Computed values

crystal	space group	system	functional	result
CrGaFeMn3O8	R3m	-	r2SCAN+U	net magnetization 0.86 Bohr magnetons per atom
MnNaO2	P21/m	-	r2SCAN+U+rVV10	net magnetization 0.00 Bohr magnetons per atom
VFe3Ni4	Fmmm	-	r2SCAN+rVV10	average volume per atom 11.2 A^3/atom
BaI8	C2/m	-	PBE	calculated minimum direct energy gap 1.65 eV
Cr3N2H	R-3m	-	PBE	average volume per atom 7.7 A^3/atom
Rb2Se3	Cmc21	gap: G0W0, wavelength: 480, thickness: 500	r2SCAN+rVV10 with independent particles and G0W0's gap	variation of the optical absorption onset with polarisation 0.36 eV; α(480 nm) 7.84 per μm; maximum theoretical power conversion efficiency (PCE) of a solar absorber layer 500 nm thick 16.3 %; high-frequency dielectric constant ε_∞ in the independent-particle approximation 4.75
Ni2VSn	I4/mmm	double counting: fixed, kelvin: 600	PBEsol+DMFT at 600 K with a fixed double counting	share of the density of states projected onto magnetic ions at the poorer gap edge in dynamical mean-field theory (0 if there is no gap or a wide band sets it) 0.0 %
ZrFe5	F-43m	-	r2SCAN	heat of formation -0.11 eV atom⁻¹
SbPO4	P21/m	-	r2SCAN+rVV10	average volume per atom 13.4 A^3/atom
PbTl2O2	Cmcm	-	r2SCAN+rVV10	bulk modulus B 27 GPa
HfMnSb	Pnma	-	r2SCAN	heat of formation -0.37 eV atom⁻¹
ZnCuKF6	R-3m	-	r2SCAN	net magnetization 0.00 Bohr magnetons per atom
Bi2TlLiK2	Ibam	-	r2SCAN	average volume per atom 34.6 A^3/atom
NaLi2Cl3	Pnnm	-	r2SCAN	crystal density 1.78 g cm⁻³; cohesive energy per atom 3.39 eV atom⁻¹
Bi3LuO6	R3	-	HSE06	calculated minimum direct energy gap 3.36 eV
GaRbSb2	Cc	-	r2SCAN+rVV10	energy relative to competing phases -10 meV/atom
WVGdO6	Pc	-	r2SCAN	average volume per atom 12.2 A^3/atom
wolframite-type TaGaO4	-	-	HSEsol	net magnetization 0.00 Bohr magnetons per atom
VO	Cmcm	-	r2SCAN	calculated minimum direct energy gap 1.78 eV
InLuO3	R3c	-	r2SCAN	average volume per atom 13.2 A^3/atom
Pt5NbGd2Se	P4/nmm	-	r2SCAN	average volume per atom 19.1 A^3/atom
MnZn3O4	P3m1	-	HSE06+D3	average volume per atom 11.9 A^3/atom
SnNiCo3Mn3	Pmm2	-	PBE	average volume per atom 12.8 A^3/atom
CuNiHf4	I422	-	PBE	calculated band-gap energy 0.00 eV